Computed values

Sn2Zn3Cs2 (I2_13), (211) facet / r2SCAN (remark: perhaps lowered by a distortion) / surface energy σ 0.35 J m-2
CdInGaSnN4 (Pc) / r2SCAN+rVV10 / net spin moment 0.00 μB/atom
GaAlO3 (R32) / r2SCAN / κ_lat along the a axis at room temperature from the phonon Boltzmann equation in r2SCAN 14.28 W/m·K / lattice thermal conductivity along the b axis at room temperature (BTE, r2SCAN) 14.28 W/m·K / c-axis lattice thermal conductivity at room temperature from the Boltzmann transport equation with r2SCAN 15.73 W/m·K / MFP below which phonons contribute 50% of κ_lat at room temperature (r²SCAN, BTE) 63.3 nm / Tr(κL)/3 of the isotopically pure material at room temperature (BTE, r2SCAN functional) 14.87 W/m·K / relative weight of four-phonon processes in the scattering of heat-conducting phonons at room temperature (r2SCAN Boltzmann transport) 3.2 %
Al4IrMn (Pmmm) / r2SCAN / ρ 7.06 g/cm^3 / E_compound − E_competing phases 76 meV per atom / cohesive energy 4.65 eV per atom / D(EF) 0.32 per eV per atom
ReNd2C2 (Pnma) / r2SCAN / formation energy per atom -0.40 eV per atom
sulvanite-type VCu3Se4, temperature: 300, bands: hse06, carriers: electrons, doping: 19 / AMSET without the carriers' screening of phonons (r2SCAN's bands fitted to HSE06's, with spin-orbit coupling) / μn at room temperature from AMSET 30 cm²/Vs / AMSET-calculated n-type mobility at room temperature along the axis with the second-highest mobility 30 cm²/Vs / relative contribution of polar optical phonons to electron scattering in the pure crystal at room temperature 71 % / inverse electron lifetime due to polar phonons in the impurity-free crystal at room temperature 19.3 per ps / electron drift mobility μ computed using AMSET at a carrier density of 10¹⁹ cm⁻³ and 300 K 13 cm²/Vs / σ (AMSET, ne = 10¹⁹ cm⁻³, T = 300 K) 21 S/cm
Be2LiBO4 (I-42m) / r2SCAN / volume per atom 6.9 Å3/atom
Ti2CH2 (P-3m1) / r2SCAN+D4 / volume per atom 8.2 Å3/atom